[r2SCAN meta-GGA] Rb2ZrClI3Br2 [#8], uniaxial strain ε = +2% along [001] (remark: without LO-TO splitting): highest phonon wavenumber at q = 0 (without LO–TO splitting) = 296 1/cm
[HSE06+D3] TiSe2Cl2 [P-1]: calculated Eg^dir = 1.897 eV
[PET-OMAD-S (machine-learned potential)] ordered W0.2Mo0.8 [#12] (remark: without LO-TO splitting): highest phonon wavenumber at q = 0 (without LO–TO splitting) = 246 1/cm
[r2SCAN meta-GGA] GeSb4STe6 [P-3m1]: electron band mass = 0.12 m_e